First-principles data

Formula & Symmetry & Method & Volume per atom [Å³/atom] \\
\hline
KWF4 & Immm & r²SCAN & 16.2 \\
CoMnFe2O6 & R3 & HSE06 & 9.8 \\
CaNiGe & Pnma & r²SCAN & 19.8 \\
Rb2Zn(CO3)2 & R-3m & r²SCAN & 13.1 \\
SrHgPb & P63mc & PBE & 31.6 \\
ThOs2Si2 & I4/mmm & r²SCAN & 17.4 \\
Ca2ThI6 & P2/m & r2SCAN+rVV10 & 39.6 \\
Ti12O7 & P312 & r²SCAN & 11.6 \\
NbNi4Sb & F-43m & PBE & 13.4 \\
CuHg2AsS4 & Cm & r2SCAN+rVV10 & 22.4 \\
Mg2CoO4 & Fd-3m & r2SCAN+U & 10.3 \\
Ti2AlC MAX phase & P6_3/mmc & r²SCAN & 13.9 \\